{"formula": "TaSn2Pt2Se10", "sg": "P-3m1", "case": "neutral F interstitial, 45-atom cell", "xc": "r2SCAN+D3(BJ)", "maximum displacement of a host atom from its unrelaxed position [Å]": 1.084}